Crystal & Space group & Functional & Average As nearest-neighbor distance [Å] & Average Sb nearest-neighbor distance [Å] \\
\hline
AlInGaBSbAs3 & Pm & r²SCAN & 2.233 & 2.357 \\